Computed values

crystal, symmetry, functional, average electron effective mass [mₑ]
monoclinic Na2YNpSe4, "P2/m, no. 10", r2SCAN+rVV10, 0.48
triclinic H3S2, "P1, no. 1", r2SCAN+rVV10, 0.74
cubic Ra2ScPuO6, "Fm-3m, no. 225", r2SCAN, 22.00
monoclinic Li2DyErS4, "P2/m, no. 10", r2SCAN, 0.49
Rb2Hf6O13, C2/m, r2SCAN, 0.64
orthorhombic Na2PdTe2, "Cmc2_1, no. 36", r2SCAN+rVV10, 0.49
orthorhombic BaFe2O4, "Cmc2_1, no. 36", r2SCAN+U, 48.00
orthorhombic SiS2, "I2_12_12_1, no. 24", r2SCAN, 0.69
monoclinic C5H6N6, "P2/c, no. 13", r2SCAN+rVV10, 7.00
triclinic Lu4Zr3O12, "P-1, no. 2", r2SCAN, 2.00
hexagonal K3LuGe2O7, "P6_3/mmc, no. 194", r2SCAN, 0.51
orthorhombic C6H9NO4, "P2_12_12_1, no. 19", r2SCAN+rVV10, 4.00
monoclinic C10H8N2S2, "P2_1/c, no. 14", r2SCAN+rVV10, 2.00
monoclinic Bi3TiSbO9, "P2_1, no. 4", r2SCAN, 2.70
CsNF6, R-3m, r2SCAN, 2.00
monoclinic SrGa2NpBr8, "P2/m, no. 10", r2SCAN+rVV10, 22.00